Formula & System & Method & Remark & Nuclear quadrupole coupling constant C_Q of ¹⁷O [MHz] \\
\hline
amorphous-phase InGaZnO4 & O atom (bonded to 3 In; 3.03 Å from the defect) at interstitial H (charge +1; as a hydroxyl; nearest metals In at 2.5 Å, Ga at 2.5 Å, Zn at 2.5 Å, In at 2.5 Å and In at 3.0 Å) & LAK on r²SCAN geometries & such values missed their lab check; a learned potential made the glass & 4.75 \\